Calculated properties

| compound | space group | functional | result |
|---|---|---|---|
| RbLiSiF$_{6}$ | P312 | r2SCAN meta-GGA | mean Bader effective charge Q$_{B}$ of Rb 0.94 e; mean Bader effective charge Q$_{B}$ of Li 0.92 e; mean Bader effective charge Q$_{B}$ of Si 3.41 e; mean Bader effective charge Q$_{B}$ of F -0.88 e |
| Cs2BeCrSe4 | Fddd | r²SCAN+rVV10 | average spin moment per Cr atom including induced moments 2 μB |
| LaPtP | P63/mmc | r2SCAN meta-GGA | unscreened plasma energy of the conduction electrons 2.12 eV; lowest principal unscreened plasma frequency 1.45 eV; lowest plasmon frequency 14.32 eV; fraction of incident sunlight absorbed by an opaque specimen 56 %; luminous transmittance of a 10 nm thick film 37 %; hyperbolic spectral bandwidth Δ(ħω) 0.00 eV |
| La$_{4}$Cu$_{6}$MgS$_{10}$ (lanthanum copper magnesium sulfide) | P-1 | r2SCAN meta-GGA | dE_g/dP 1.0 meV/GPa; theoretical change in band gap per unit volumetric strain -0.08 eV; theoretical slope of the minimum direct gap vs. ln(V/V$_{0}$) -0.66 eV; K 78.1 GPa |